DFT results

| crystal | system | method | remark | result |
|---|---|---|---|---|
| α-cristobalite SiO2(101) with 4.9 single silanols per nm² | reaction O-SiMe2(NMe2)* + N2O → O-SiMe(NMe2)(OMe)* + N2 (oxidant's insertion; following O-H* + SiMe2(NMe2)2 → O-SiMe2(NMe2)* + HNMe2; the grafted Si is bonded to one O of the surface), 1.63 nm² cell | transition-state theory on ωB97M-V//r2SCAN+rVV10 with a CCSD(T) cluster correction | not checked against measurements | log10(k/s⁻¹) from the adsorbed state at 300 °C -11.6; log10(k/s⁻¹) from the adsorbed state at 400 °C -8.0 |
| H-covered Si(001)-2×1 | reaction Si2H6(g) + H* → SiH3* + SiH4(g) (exchange with a surface group; the molecule's Si atom gives one of its own H atoms to the leaving group, and takes the surface's) at a surface Ge atom next to Si, 2.36 nm² cell | transition-state theory on ωB97M-V//r2SCAN+rVV10 with a CCSD(T) cluster correction | not checked against measurements; a higher saddle may lie on the way | log10(k/s⁻¹) from the adsorbed state at 800 °C 3.6; log10(k/s⁻¹) from the adsorbed state at 1000 °C 5.1 |
| bare monoclinic HfO2(-111) | reaction ZrCl4 → ZrCl3* + Cl* (dissociative adsorption), 1.31 nm² cell | transition-state theory on HSE06-D3(BJ)//r2SCAN+rVV10 | r2SCAN+rVV10 missed its lab check on barriers | log10(k/s⁻¹) from the adsorbed state at 100 °C 6.4; log10(k/s⁻¹) from the adsorbed state at 200 °C 7.8; log10(k/s⁻¹) from the adsorbed state at 300 °C 8.6; log10(k/s⁻¹) from the adsorbed state at 400 °C 9.3 |
| Ge(001)-2×1:H (otherwise fully H-covered) at −3.0% in-plane strain | reaction Cl* + H* → HCl(g) (recombinative desorption; both atoms leave one Ge atom) with both atoms from the first of two neighbouring top atoms that aren't dimerised (GeH-Cl and GeH-H), lateral cell area of 2.41 nm² | transition-state theory on ωB97M-V//r2SCAN+rVV10 with a CCSD(T) cluster correction | r2SCAN+rVV10 missed its lab check on barriers | base-10 logarithm of the barrier-crossing rate constant in s⁻¹ at 300 °C -4.3; base-10 logarithm of the barrier-crossing rate constant in s⁻¹ at 400 °C -1.6; base-10 logarithm of the barrier-crossing rate constant in s⁻¹ at 500 °C 0.4 |
| hydroxylated wurtzite ZnO(0001) (5.6 bridging OH nm⁻²) | reaction O-ZnEt* + O3 → O-Zn(CH2CH2-OOOH)* (oxidant's insertion; following O-H* + ZnEt2 → O-ZnEt* + C2H6; the grafted Zn is bonded to one O and one OH of the surface), lateral cell area of 1.08 nm² | transition-state theory on rev-vdW-DF2//r2SCAN+rVV10 | not checked against measurements; a higher saddle may lie on the way; a spin crossing wasn't calculated; an electron probably moves on adsorption; its electronic state is in doubt; one determinant describes ozone poorly; the polar slab has an unscreened field; the surface has already gained unpaired spins | log10(k/s⁻¹) from the adsorbed state at 100 °C 3.5; log10(k/s⁻¹) from the adsorbed state at 200 °C 5.6; log10(k/s⁻¹) from the adsorbed state at 300 °C 6.9; log10(k/s⁻¹) from the adsorbed state at 400 °C 7.8 |
| clean Si(001)-(2×1) surface | reaction P (second layer) + Si (top layer) → P (top layer) + Si (second layer) (direct exchange between the top two layers; the two bonded atoms swap places directly, with no adatom or vacancy to help), lateral cell area of 2.36 nm² | transition-state theory on r2SCAN+rVV10 | not checked against measurements; a bare dimer is flat rather than buckled in some state; its electronic state is in doubt | base-10 logarithm of the barrier-crossing rate constant in s⁻¹ at 400 °C 2.7; base-10 logarithm of the barrier-crossing rate constant in s⁻¹ at 600 °C 5.2; base-10 logarithm of the barrier-crossing rate constant in s⁻¹ at 800 °C 6.7; base-10 logarithm of the barrier-crossing rate constant in s⁻¹ at 1000 °C 7.7 |
| clean strained Si(001)-(2×1), ε∥ = −3.0% | reaction AsH3(g) → AsH2* + H* (dissociative adsorption) at the two atoms of one dimer (bare Si and bare Si), lateral cell area of 2.22 nm² | transition-state theory on r2SCAN+rVV10 | this method missed its lab check on barriers | log10(k/s⁻¹) from the adsorbed state at 1000 °C 10.4 |
| Si(001)-(2×1) with no spectator adsorbates around the reaction site | reaction H* + H* → H2(g) (recombinative desorption) at neighbouring atoms of two dimers in one row (Si-H and C-H), lateral cell area of 2.36 nm² | transition-state theory on RPBE//r2SCAN+rVV10 | r2SCAN+rVV10 missed its lab check on barriers; a state with two lone dangling bonds may have a lower, spin-polarized form | base-10 logarithm of the barrier-crossing rate constant in s⁻¹ at 400 °C -4.2; base-10 logarithm of the barrier-crossing rate constant in s⁻¹ at 600 °C -0.1; base-10 logarithm of the barrier-crossing rate constant in s⁻¹ at 800 °C 2.5; base-10 logarithm of the barrier-crossing rate constant in s⁻¹ at 1000 °C 4.2 |
| clean Si(001)-2×1 terminated by a monolayer of As | reaction Al (adatom) + As (top layer) → Al (top layer) + As (adatom) (an adatom's exchange into the top layer), lateral cell area of 2.36 nm² | transition-state theory on RPBE//r2SCAN+rVV10 | not checked against measurements; a lower path may exist | base-10 logarithm of the barrier-crossing rate constant in s⁻¹ at 400 °C 3.2; base-10 logarithm of the barrier-crossing rate constant in s⁻¹ at 600 °C 5.3; base-10 logarithm of the barrier-crossing rate constant in s⁻¹ at 800 °C 6.6; base-10 logarithm of the barrier-crossing rate constant in s⁻¹ at 1000 °C 7.5 |
| F-covered Cu(100) (1.0 F atoms per nm² on the terrace) | etch step *CuF + *F → CuF2(g) (the Cu is an adatom, and takes F from the terrace), A = 1.01 nm² per surface cell | transition-state theory on rev-vdW-DF2//r2SCAN+rVV10 | not checked against measurements; a higher saddle may lie on the way; the products lie above the transition state | log10 of the first-order rate constant k (s⁻¹) for crossing the barrier at 25 °C 9.4; log10 of the first-order rate constant k (s⁻¹) for crossing the barrier at 250 °C 10.9; log10 of the first-order rate constant k (s⁻¹) for crossing the barrier at 600 °C 11.7 |
| clean InN(10-10) surface | reaction B(C2H5)3(g) → B(C2H5)2* + C2H5* (dissociative adsorption; B(C2H5)2 goes to the N atom and C2H5 to the In atom) at two bonded surface atoms (bare In and bare N), lateral cell area of 1.61 nm² | transition-state theory on r2SCAN+rVV10 | this method missed its lab check on barriers | log10(k/s⁻¹) from the adsorbed state at 400 °C 10.2; log10(k/s⁻¹) from the adsorbed state at 550 °C 10.7; log10(k/s⁻¹) from the adsorbed state at 700 °C 11.0 |
| amorphous Si3N4 with 4.3 NH2 and 4.3 NH per nm² | etch step (*N)3Si(NH2) + HF(g) + H2O(g) → (*N)2SiF(NH2) + *NH + H2O(g) (HF breaking the Si-N back bond, with H2O as the proton's relay), at the Si that starts bonded to N at 1.72, N at 1.75, N at 1.77 and N at 1.77 Å, whose 1.77 Å bond breaks, 1.16 nm² cell | transition-state theory on HSE06-D3(BJ)//r2SCAN+rVV10 | r2SCAN+rVV10 missed its lab check on barriers; a lower path may exist; its edge-sharing tetrahedra may be unusually reactive; one patch of a glass that a learned potential made; one site of one small amorphous model; the surface is metastable, as it has a lower form | log10(k/s⁻¹) for barrier crossing from the adsorbed state at 25 °C -18.0; log10(k/s⁻¹) for barrier crossing from the adsorbed state at 250 °C -4.5; log10(k/s⁻¹) for barrier crossing from the adsorbed state at 600 °C 2.7 |